First-principles data

Q: What does MS2 give for InAg₆Sb (P6̄m2)?
A: The density of states within about 0.2 eV of the Fermi energy is 0.266 states/eV per atom.

Q: What does optPBE-vdW give for Zr₃S₃SeTe₂ (Cm) (+3% equibiaxial strain in (001))?
A: The E_strain is 18.87 meV per atom and the mean in-plane stress σ_∥ (positive = tensile) is 3.585 GPa.

Task: estimate the r2SCAN result for ordered Sn₀.₅Ge₀.₅ (Pmma) (pressurized to 4 GPa).
Answer: longest Sn–neighbour distance in the first coordination sphere 2.731 Å and ΔV/V -6.258 %

Q: What does LDA give for AlLiRb₂F₆ (Fm3̄m)?
A: The ΔE_f is -3.41 eV per atom.

Task: estimate the r2SCAN result for Fe (Fm3̄m) (remark: doubtful).
Answer: elastic modulus C44 269.8 GPa, Voigt-Reuss-Hill Poisson ratio ν_VRH 0.254, polycrystalline longitudinal sound velocity 7.761 km s⁻¹, transverse wave speed c_T in a polycrystalline solid 4.458 km s⁻¹ and Debye characteristic temperature from elastic data 685.9 K
When Fe (Im-3m) is measured, the Poisson's ratio is 0.293 (293 K) and the transverse speed of sound is 3224 m/s (293 K, soft iron). When Fe (phase not stated) is measured, the longitudinal speed of sound is 5950 m/s, or 5.95 km/s (polycrystal, 293 K, isotropic, unbounded solid) and the Debye temperature is 453 K (calorimetric, average over temperature range).

Task: estimate the PET-OMat-S+D3(BJ) (machine-learned potential) result for BaCsCl₃ (P4/mbm).
Answer: volume 40.0 A^3/atom

Q: What does GW (G0W0 from HSE06) give for GaRbAsH (P3m1) (fixed RbAlAsH cell)?
A: The calculated band gap is 2.21 eV.

Task: estimate the rSCAN result for AlNi₂Pd (P4/mmm) (-1% [001] uniaxial strain).
Answer: density of states within about 0.2 eV of the Fermi energy 0.641 states/eV per atom, ⟨v_F⟩ 3.205 10⁵ m/s, spin polarization near the Fermi level -65.59 % and largest atomic spin magnetic moment 0.410 μB

Q: What does PET-MAD-S 1.6 (machine-learned potential) give for ordered Cd₀.₈Zn₀.₂S₀.₂Te₀.₈ (R3m)?
A: The lowest q = 0 optical phonon frequency ν_opt (minus sign if imaginary) is 20.67 1/cm.

Q: What does PBEsol give for CuBOSe (Cc) (pressurized to 3 GPa)?
A: The calculated E_g^dir is 1.367 eV.

Q: What does r2SCAN give for Ca₄GeS₅ (I4)?
A: The K_0 is 57 GPa.

Task: estimate the HSE06 result for Pb2SnBr6 (R-3m) (at 4 GPa).
Answer: calculated band gap 2.64 eV

Q: What does PET-OMat-S (machine-learned potential) give for CdZnSeTe (P3m1)?
A: The volume is 29.7 A^3/atom.

Q: What does PET-OMat-S (machine-learned potential) give for MgZr₂ScN (P4/mmm)?
A: The K_0 is 112 GPa.

Task: estimate the HSE06 result for Mg₂NH (R3̄m).
Answer: calculated band gap 2.12 eV

Q: What does LDA+SOC give for InAgMg₂S₄ (I4̄2m)?
A: The calculated E_g^dir is 1.499 eV.

Q: What does HSE06 give for BaNb2O6 (C2/m) (-2.4% uniaxial strain along [001])?
A: The longest O–neighbour distance in the first coordination sphere is 2.178 Å and the average transverse strain is 0.429 %.

Task: estimate the mBEEF result for ordered CdBeS₁.₅Se₀.₅ (Amm2).
Answer: ΔE_f -0.82 eV per atom

Task: estimate the PBEsol result for SnGaSb (P3̄m1).
Answer: density of states within about 0.2 eV of the Fermi energy 0.051 states/eV per atom

Q: What does SevenNet-0 (machine-learned potential) give for Ni₂PdCo₂ (C2/m)?
A: The ΔE_f is 0.07 eV per atom.

Task: estimate the r2SCAN result for AuNi₂ZnN (P4/mmm).
Answer: density of states within about 0.2 eV of the Fermi energy 0.527 states/eV per atom, direction-averaged Drude plasma frequency 3.453 eV, basal-plane Drude plasma energy ħω_p 3.349 eV, unscreened plasma frequency along c 3.650 eV, product of resistivity and electron mean free path, averaged over directions 13.51 10⁻¹⁶ Ω m² and ρ_0λ within the basal plane 15.50 10⁻¹⁶ Ω m²

Q: What does LDA give for Be3HgTe4 (P-43m)?
A: The lowest q = 0 optical phonon frequency ν_opt (minus sign if imaginary) is 52.57 1/cm and the birefringence n_∥ − n_⊥ relative to the optic axis is 0.000.

Task: estimate the GFN1-xTB (tight binding) result for Zr₃SSe₅ (P3m1) (-1% equibiaxial strain in (0001)) (remark: doubtful: it relaxed to a cell whose proportions differ from the given one's by over 8%).
Answer: lowest q = 0 optical phonon frequency ν_opt (minus sign if imaginary) 18.38 1/cm

Q: What does N12 give for Rb₂CsI₃ (P3̄m1)?
A: The CBM effective mass is 0.35 mₑ.

Q: What does AM05 give for Pt₄V₃Ta (I4/mmm) (remark: doubtful: it includes the strain energy of another functional's geometry)?
A: The VPt–TaPt mixing energy (P4/mmm endmembers as reference) is 7.703 meV per atom.

Q: What does r2SCAN give for LiCaP (P-6m2) (on the lattice of LiSrP)?
A: The average nearest-neighbour interatomic distance is 2.735 Å and the Ca-site bond length averaged over the 12 nearest neighbours is 3.260 Å.

Q: What does vdW-DF-cx give for Ni₁₀AuAg (C2/m)?
A: The density of states within about 0.4 eV of the Fermi energy is 1.545 states/eV per atom, the spin polarization near the Fermi level is -57.11 % and the largest atomic spin magnetic moment is 0.552 μB.

Q: What does PET-MAD-S 1.6 (machine-learned potential) give for β-Ga2O3 (C2/m) (-1.6% uniaxial strain along [100])?
A: The E_strain is 1.450 meV per atom and the uniaxial stress σ (positive in tension) is -2.736 GPa.

Task: estimate the MS-B86bl result for ordered Ga₁.₅Al₀.₅NSb (R3m).
Answer: density of states within about 0.2 eV of the Fermi energy 0.293 states/eV per atom

Q: What does PET-MAD-S 1.6 (machine-learned potential) give for GaAgFr₂F₆ (Fm3̄m)?
A: The volume is 18.2 A^3/atom.

Task: estimate the AM05 result for Y2Ni2Te (P-6m2).
Answer: calculated band gap 0.00 eV

Q: What does HLE17 give for SnHfCa₂O₆ (C2/m) (fixed Sr₂HfSnO₆ cell)?
A: The calculated band gap is 3.91 eV.